Calculations on LiAg3TiSe2S2 [Cmm2] with SevenNet-0+D3(BJ) (machine-learned potential) (remark: doubtful: the cell and its end members may not have kept one structure) yield a LiAg3TiSe4–LiAg3TiS4 mixing energy (P-43m endmembers as reference) of -10.99 meV per atom.